Simulation summary

the orthorhombic AlGa2P2Sb (010) surface in Imm2 (12.0 Å thin film) was studied in DFT (PBEsol), where its electron affinity equals 4.45 eV. Within DFT (PBEsol), the (001) face of monoclinic silver antimony disulfide (AgSbS2) in P2/c (10.8 Å thin film) is found to have an electron affinity of 4.19 eV.